Calculated properties

formula  system  theory  remark  result
amorphous 1:2:1 indium-gallium-zinc oxide  O atom (bonded to 1 In and 2 Ga; to 2 Ga without the defect; 3.12 Å from the defect) at an O vacancy (charge +2; the missing O was bonded to 1 In and 2 Zn; nearest metals Zn at 2.0 Å, In at 2.0 Å, Zn at 2.1 Å, Ga at 3.5 Å and In at 3.7 Å)  DFT-r2SCAN  such values missed their lab check; a learned potential made the glass; includes a lasting rearrangement of the glass  ¹⁷O NMR quadrupolar coupling parameter C_Q 4.63 MHz; asymmetry parameter η of the electric field gradient tensor 0.30
amorphous indium gallium oxide with an atomic In:Ga ratio of 1:2  O atom (bonded to 1 In and 2 Ga; 3.09 Å from the defect) at an O vacancy holding one H (charge -1; as H on metal; the missing O was bonded to 2 In and 1 Ga; nearest metals In at 1.6 Å, Ga at 1.8 Å, In at 2.5 Å, Ga at 3.1 Å and Ga at 3.3 Å)  LAK on r2SCAN geometries  such values missed their lab check; a learned potential made the glass; metals trap two of the electrons, and in HSE06 such forms are almost never as stable as charge +1  ¹⁷O NMR quadrupolar coupling parameter C_Q 4.11 MHz
amorphous 1:4:1 indium-gallium-zinc oxide  O atom (of a hydroxyl; neighbours In at 2.11 Å (which has 5 O), In at 2.17 Å (5 O); H at 0.974 Å; 0.97 Å from the defect) at interstitial H (charge -1; as a hydroxyl; nearest metals Ga at 2.5 Å, In at 2.7 Å, In at 2.8 Å, In at 3.2 Å and Ga at 3.2 Å)  HSE06 on r2SCAN geometries  such values missed their lab check; a learned potential made the glass; metals trap two of the electrons, and in HSE06 such forms are almost never as stable as charge +1; the sign means little, as η is near 1  ¹⁷O NMR quadrupolar coupling parameter C_Q 6.87 MHz; asymmetry parameter η of the electric field gradient tensor 0.95
amorphous In-Zn oxide (In:Zn = 1:3)  O atom (bonded to 1 In and 3 Zn at 1.96 to 2.41 Å), defect-free, quenched sample 6  DFT-r2SCAN  such values missed their lab check; a learned potential made the glass  ¹⁷O NMR quadrupolar coupling parameter C_Q -3.82 MHz; asymmetry parameter η of the electric field gradient tensor 0.88